Simulation summary

When orthorhombic ReTi [Cmmm] is calculated with DFT (PBE), the electronic density of states near the Fermi level (within about 0.2 eV) is 0.991 states/eV per atom and the average Fermi velocity is 4.489 10⁵ m/s.
When rhombohedral VZr₄C₅ [R3̄m] is calculated with DFT (PBE), the electronic density of states near the Fermi level (within about 0.2 eV) is 0.302 states/eV per atom.
We ran LDA (VWN) on orthorhombic IrRuO₄ [Cmmm] (-2.25% (100) biaxial strain) and found that its electronic density of states near the Fermi level (within about 0.2 eV) is 0.466 states/eV per atom.
We ran DFT-LDA on tetragonal AgLaSb₂ [P4/nmm] (+1.2% (100) biaxial strain) (remark: doubtful) and found that its electronic density of states near the Fermi level (within about 0.2 eV) is 0.233 states/eV per atom.